Compound	Case	Theory	Remark	Reaction energy (from the separated reactants to the adsorbed products) [eV]
pristine Ru(0001)	reaction MoCl5 → MoCl4* + Cl* at a full inhibitor layer of bis(dimethylamino)dimethylsilane (bound by SiMe2(NMe2)2 → SiC6H17N2* + ½ H2; 1.9 per nm²), 1.57 nm² cell	optB88-vdW//r²SCAN+rVV10	not checked against measurements; the inhibitors move aside, over an unknown barrier	-3.97